With r2SCAN with spin–orbit coupling, we obtain for BaRh2P4O14 [P-1] a valence spin splitting of 0.00 meV, a valence spin splitting coefficient α of 0.00 eV Å, a conduction spin splitting of 0.00 meV and a conduction spin splitting coefficient α of 0.00 eV Å.
Calculations on C6H20Br2N2O2 [P-1] with r2SCAN with spin–orbit coupling yield a valence spin splitting of 0.00 meV, a valence spin splitting coefficient α of 0.00 eV Å, a conduction spin splitting of 0.00 meV and a conduction spin splitting coefficient α of 0.00 eV Å.